Calculated properties

Q: What does LAK on r2SCAN geometries give for an O atom (bonded to 1 Ga and 2 Zn; to 1 In, 1 Ga and 2 Zn without the defect; 3.16 Å from the defect) at interstitial H (charge +1; as a hydroxyl; nearest metals Zn at 2.3 Å, Ga at 2.5 Å, Zn at 2.6 Å, Ga at 2.7 Å and Zn at 3.4 Å) in non-crystalline InGaZnO4 (remark: such values missed their lab check; a learned potential made the glass; the sign means little, as η is near 1)?
A: The ¹⁷O QCC (C_Q) is -3.33 MHz.